When ClF₃ adsorbed on OH-terminated 4H-SiC(0001), with one OH on each top Si atom (coverage 1.02 per nm², intact) is calculated with RPBE-D3//r2SCAN+rVV10 (remark: not checked against measurements; an idealized termination), the adsorption energy, negative when adsorption is favourable is -0.35 eV.
We ran optB88-vdW//rev-vdW-DF2 on dissociation of adsorbed C₂H₆ into 2 adsorbed CH₃ on the Al/Ni-terminated NiAl(110) surface (remark: the same calculation in rev-vdW-DF2 missed its lab check; the surface itself rearranges) and found that its activation energy from the adsorbed reactant is 2.87 eV and its apparent activation barrier, referenced to the gas-phase reactant is 2.62 eV.
When Li on Zn's site next to Si on Ga's site in InGaZnO4 (space group P2/m) (Ga and Zn ordered in rows, charge +1, spin 1/2, about C1 symmetry, nucleus: Li with 4 O at 1.92 to 2.11 Å, part of the defect, 2.02 Å from the atom with the most spin) is calculated with DD-PBE0 on HSE06 geometries, the a_iso(⁷Li) is -3.03 MHz, the axial component b of the ⁷Li hyperfine tensor (A∥ = A_iso + 2b) is 2.57 MHz, the CQ(⁷Li) is 0.14 MHz and the Voronoi spin population of the atom is -0.005 electrons.
We ran transition-state theory on rev-vdW-DF2//r2SCAN+rVV10 on the reaction HfCp(NMe2)3 → C11H22HfN3* + H* (by C-H scission; HfCp(NMe2)3 = (cyclopentadienyl)tris(dimethylamido)hafnium) on H-covered Ru(0001) (1 ML, fcc sites) (1.01 nm² cell, gas at 10 Pa) (remark: this method missed its lab check on sticking probabilities; a lower, reacted state exists; another reaction may be faster) and found that its Arrhenius activation energy of the surface reaction starting from the adsorbed state at 250 °C is 1.10 eV, its log10 of the forward rate constant from the adsorbed state (s⁻¹) at 250 °C is 2.7, its log10(k_−1/s⁻¹) for the reverse step at 250 °C is 10.8 and its log10 of the reaction probability per surface collision at 250 °C is -9.1.
When (CO)_Se in free-standing monolayer 2H-MoSe₂ is calculated with HSE (remark: such values missed their lab check), the ε(+/0) − Ev is -0.08 eV, the Ec − ε(+/0) is 2.06 eV, the vacuum-aligned ε(+1/0) is -5.81 eV, the ε(0/-) − Ev is 1.18 eV, the Ec − ε(0/-) is 0.79 eV and the vacuum-aligned ε(0/-1) is -4.54 eV.
We ran optB88-vdW//r2SCAN+rVV10 on the reaction [C2H5O]* + MoO2Cl2 → Cl* + [C2H5O]MoO2Cl at a full inhibitor layer of ethanol (bound by EtOH → C2H5O* + ½ H2; 6.7 per nm²), less one molecule per cell, on bare TiN(100) surface (1.78 nm² cell) (remark: not checked against measurements; its electronic state is in doubt) and found that its reaction energy including product desorption, relative to the separated reactants is 0.20 eV.
We ran HSE06 ΔSCF on r2SCAN+rVV10 geometries on a surface N atom (bonded to H and Si, and to Hf of the adsorbate; donating an H bond to N; level with the adsorbate-free surface's top heavy atom) beside the adsorbed product of the step N-H* + Hf(NMe2)4 → N-Hf(NMe2)3* + HNMe2 on Si₃N₄(101̄0) (β phase, NH₂: 4.5 nm⁻², NH: 4.5 nm⁻²) (coverage 0.76 per nm²) (remark: its lab check passed, but had no case like this; the product may have lower forms) and found that its nitrogen 1s ionisation energy referred to the adsorbate-free surface's vacuum level after calibration against a single measured line is 400.66 eV and its N 1s BE shift from the substrate signal is -0.74 eV.
When interstitial H in amorphous In-Zn oxide (In:Zn = 2:1) (mean over sites) is calculated with r²SCAN (remark: a learned potential made the glass; not checked against measurements; leaves out levels buried in the valence band, so may be too shallow; some of its traps are shallow in r2SCAN, and may ionise in a larger cell), the filled Kohn-Sham defect level relative to the conduction band minimum (charge -1, as a hydroxyl beside two trapped electrons) is -0.02 eV.
We ran r2SCAN+rVV10 on a full inhibitor layer of imidazole (bound by imidazole → imidazole*) on amorphous SiO₂ surface with an OH density of 4.1 nm⁻² (1.45 nm² cell, 4.8 molecules per nm²) (remark: one patch of a glass that a learned potential made; the slab has a lower form; this layer may not form) and found that its diameter of the largest gap after removing the most weakly bound molecule is 4.2 Å.
When a surface Rh atom (bonded to 9 Rh, and to Ga of the adsorbate; level with the adsorbate-free surface's top heavy atom; one of 2 alike) beside reacted GaMe3 (split into CH3Ga (on Rh) and 2 × CH3 (on Rh)) on adsorbate-free Rh (111) facet (coverage 1.01 per nm²) is calculated with r2SCAN on r2SCAN+rVV10 geometries (remark: other products may be lower), the ground-state Bader charge of Rh is -0.20 e, the Bader charge on core-ionised Rh, counting the hole's positive charge is -0.29 e and the full span of initial-state Rh 3d5/2 XPS shifts within the set of like atoms (highest − lowest) is 0.09 eV.
When YAuIn (space group No. 189) (r2SCAN structure) is calculated with r2SCAN + Boltzmann transport with a constant mean free path (remark: this method missed its lab check; so anisotropic that a polycrystal's value can lie far from the mean), the single-band carrier concentration at 295 K from the absolute value of the mean RH is 0.353 ×10²² cm⁻³.
We ran harmonic transition-state theory on rev-vdW-DF2 on the reaction CH2OH* → CHOH* + H* on Si-terminated MnP-type RhSi(011) (axes b < a < c) (remark: this method missed its lab check on barriers) and found that its log10 of the forward rate constant in s⁻¹ at 200 °C is 5.4, its log10 of the forward rate constant in s⁻¹ at 300 °C is 6.7, its log10 of the forward rate constant in s⁻¹ at 400 °C is 7.6 and its log10 of the reverse rate constant in s⁻¹ at 300 °C, per site at unit coverages is 9.8.
When the gas-phase dissociative electron attachment e⁻ + Ir(Me-amd)2 → Ir(Me-amd) + Me-amd⁻ (Me-amd: N,N'-dimethylacetamidinato) is calculated with ωB97M-V//ωB97X-D3(BJ) (remark: not checked against measurements), the thermochemical threshold at 0 K is 3.32 eV.
When the gas-phase ligand exchange MoOCl3 + AlH(CH3)2 → MoH(O)Cl2 + Al(CH3)2Cl is calculated with r2SCAN-D4//ωB97X-D3(BJ) (remark: not checked against measurements), the ΔHr(T = 298 K) is -77.8 kJ/mol.
When TaPd₂ (space group No. 71) ((111) top surface, current in that plane and perpendicular to [1-10], single crystal with fully diffuse surfaces) is calculated with r2SCAN + a Boltzmann size-effect model (remark: not checked against measurements; its bulk resistivity comes from a calculation that missed its lab check), the ρ_film (5 nm, 295 K) is 52.1 μΩ-cm, the ρ_film (10 nm, 295 K) is 40.7 μΩ-cm and the ρ_film (20 nm, 295 K) is 34.6 μΩ-cm.
We ran r2SCAN+rVV10 on the reaction C6H5S* + H2O → PhSH + OH* at a full inhibitor layer of benzenethiol (bound by PhSH + OH* → C6H5S* + H2O; 4.2 per nm²) on amorphous HfO2 with 6.7 OH per nm² (1.19 nm² cell) (remark: this method missed its lab check on layers' densities and losses; one patch of a glass that a learned potential made) and found that its reaction energy from the separated reactants to the adsorbed products is -0.75 eV, its reaction energy including product desorption, relative to the separated reactants is 0.03 eV and its reaction energy for desorption of the gaseous product is 0.78 eV.